With PBEsol, we obtain for FeNiB2 in Pmn21 (remark: doubtful) a DOS within ~0.2 eV of EF of 0.285 states/eV per atom.
Calculations on Ti2CuAl3 in Cm with PBE yield a DOS within ~0.2 eV of EF of 0.745 states/eV per atom.
With r2SCAN, we obtain for the (110) surface of NbRh in P4/mmm (4.0 Å film) a DOS within ~0.2 eV of EF of 1.147 states/eV per atom.
With PBEsol, we obtain for the (010) surface of η-AuSn4 in Ccce (11.8 Å film) (remark: doubtful) a DOS within ~0.2 eV of EF of 0.520 states/eV per atom.
Calculations on Mn2CoO3 in Immm with PBE yield a DOS within ~0.2 eV of EF of 0.557 states/eV per atom, a spin polarisation of the electronic states near the Fermi level of 9.44 % and a maximum local spin moment of 4.171 μB.
With PBEsol, we obtain for the (001) surface of HfTa2C3 in Cmcm (6.7 Å film) a DOS within ~0.2 eV of EF of 0.232 states/eV per atom.
Calculations on a film, in (010) orientation, of cobalt monoboride (t ≈ 11 Å, outermost B atoms replaced with Al) with RPBE yield a DOS within ~0.2 eV of EF of 0.639 states/eV per atom, a spin polarisation of the electronic states near the Fermi level of -14.65 % and a maximum local spin moment of 0.567 μB.
With LDA, we obtain for the ordered PtIn1.5Al0.5 (010) surface in Cmmm (6.3 Å thick) a DOS within ~0.2 eV of EF of 0.470 states/eV per atom.
Calculations on the PtPdGeSi (010) surface in P21/m (5.4 Å thick) with PBEsol yield a DOS within ~0.2 eV of EF of 0.448 states/eV per atom.
With WC, we obtain for the δ-titanium nitride (001) surface (10.6 Å thick) a DOS within ~0.2 eV of EF of 0.434 states/eV per atom.
Calculations on the (100) surface of Ni2CuSn in Ama2 (8.5 Å film) with PBEsol yield a DOS within ~0.2 eV of EF of 0.663 states/eV per atom.
Calculations on the fluorite-type cobalt disilicide (111) surface in Fm-3m (12.3 Å thick) with PBEsol yield a DOS within ~0.2 eV of EF of 0.521 states/eV per atom.
With r2SCAN, we obtain for the L11 PtCu (10-10) surface (5.5 Å thick) a DOS within ~0.2 eV of EF of 0.783 states/eV per atom.
Calculations on a (001) film of ScSe (about 8 Å thick, with Mn for the outermost Sc) with PBEsol yield a DOS within ~0.2 eV of EF of 0.391 states/eV per atom, a spin polarisation of the electronic states near the Fermi level of -50.65 % and a maximum local spin moment of 4.039 μB.
Calculations on TaWMo2 in Fm-3m with PW91 yield a DOS within ~0.2 eV of EF of 0.471 states/eV per atom and a Fermi velocity averaged over the Fermi surface of 7.194 10⁵ m/s.
With PBE, we obtain for the TaWMo (100) surface in Fmm2 (8.0 Å thick) a DOS within ~0.2 eV of EF of 1.016 states/eV per atom.
With PBE, we obtain for the (010) surface of TiIrSi2 in P21/m (8.0 Å film) a DOS within ~0.2 eV of EF of 0.623 states/eV per atom.
Calculations on InCu3O2 in R-3m with PBEsol yield a DOS within ~0.2 eV of EF of 0.076 states/eV per atom, an arithmetic mean of the Voigt and Reuss shear moduli of 9.81 GPa, a VRH-averaged elastic modulus E of 27.85 GPa, an elastic stiffness constant C11 of 76.61 GPa, an elastic stiffness constant C12 of 40.65 GPa and an elastic stiffness constant C13 of 51.19 GPa.
Calculations on the (110) surface of tetragonal WSi2 in I4/mmm (6.8 Å film) with r2SCAN+SOC yield a DOS within ~0.2 eV of EF of 0.631 states/eV per atom.
Calculations on the PtPdSi2 (010) surface in Pmc21 (6.1 Å thick) with PBEsol yield a DOS within ~0.2 eV of EF of 0.504 states/eV per atom.
Calculations on the IrCS4 (010) surface in P21/c (8.5 Å thick) with WC yield a DOS within ~0.2 eV of EF of 0.322 states/eV per atom.
In experiments on Fe0.5Ni0.5 (alloy, Fm-3m), the ordered moment is 2.54 μB (single crystal, for Fe, 300 K, disordered, neutron scattering). With r2SCAN, we obtain for NiFe in P-6m2 a DOS within ~0.2 eV of EF of 0.699 states/eV per atom, a Fermi velocity averaged over the Fermi surface of 3.871 10⁵ m/s, a spin polarisation of the electronic states near the Fermi level of -62.64 % and a maximum local spin moment of 2.728 μB.
Calculations on a nanosheet of YCI in C2/m (number of layers: 2) with vdW-DF-cx yield a DOS within ~0.2 eV of EF of 0.279 states/eV per atom.
With LDA, we obtain for platinum digermanide in Pnnm a DOS within ~0.2 eV of EF of 0.353 states/eV per atom.
Calculations on the BaAu2 (11-20) surface in P6/mmm (4.8 Å thick) with r2SCAN (remark: doubtful) yield a DOS within ~0.2 eV of EF of 0.289 states/eV per atom.
Calculations on the (010) surface of W3Ag in Cmmm (8.8 Å film) with PBEsol yield a DOS within ~0.2 eV of EF of 0.846 states/eV per atom.
With PBEsol, we obtain for ordered Hf0.5Ti0.5C in P4/mmm a DOS within ~0.2 eV of EF of 0.150 states/eV per atom, an arithmetic mean of the Voigt and Reuss shear moduli of 185.8 GPa, a VRH-averaged elastic modulus E of 448.6 GPa, an elastic stiffness constant C11 of 497.8 GPa, an elastic stiffness constant C12 of 159.6 GPa and an elastic stiffness constant C13 of 107.5 GPa.
Calculations on the Co3Si2 (11-20) surface in P-6m2 (3.8 Å thick) with LDA yield a DOS within ~0.2 eV of EF of 1.097 states/eV per atom, a spin polarisation of the electronic states near the Fermi level of -24.15 % and a maximum local spin moment of 0.502 μB.
Calculations on the (10-10) surface of hcp Hf in P63/mmc (8.2 Å film) with revPBE yield a DOS within ~0.2 eV of EF of 1.277 states/eV per atom.
With PW91, we obtain for L12 PdCu3 in Pm-3m a DOS within ~0.2 eV of EF of 0.371 states/eV per atom and a Fermi velocity averaged over the Fermi surface of 6.296 10⁵ m/s.
Calculations on the (110) surface of MoCrAl in I4mm (10.8 Å film) with PBE (remark: doubtful) yield a DOS within ~0.2 eV of EF of 0.859 states/eV per atom.
Calculations on ordered Sn0.25Ge0.75 in Pmn21 with PBE (remark: doubtful) yield a DOS within ~0.2 eV of EF of 0.050 states/eV per atom.